DFT results

## YPd<sub>2</sub>Si<sub>2</sub> (space group I4/mmm), Pd_Si + Si_Pd antisite pair, charge: 0
DFT-r2SCAN results
site-exchange energy for two neighboring atoms: 1.77 eV

## YScZnAl (space group F-43m), Al and Zn on each other's sites, charge: 0
DFT-r2SCAN results
site-exchange energy for two neighboring atoms: 0.02 eV